Compound, Theory, Remark, ΔE_rxn (species adsorbed separately) [eV]
the reaction AlFI2* → AlFI* + I* on Al/Co-terminated CoAl(110), optB88-vdW//rev-vdW-DF2, this method puts whole depositions too far uphill; an adsorbate has partly split; a bond is so stretched that an adsorbate may be little more than its pieces, -0.43